DFT results

| compound | case | method | substrate deformation energy E_def,sub [eV] | molecular deformation energy on adsorption [eV] | interaction energy of adsorbate and substrate frozen in their adsorbed geometries [eV] | non-local van der Waals contribution to the adsorption energy [eV] |
|---|---|---|---|---|---|---|
| TiCp(NMe2)3 adsorbed on α-cristobalite SiO2(101) with 4.9 single silanols per nm² | molecularly adsorbed at 0.61 per nm² | r2SCAN+rVV10 | 0.28 | 0.09 | -1.43 | -0.57 |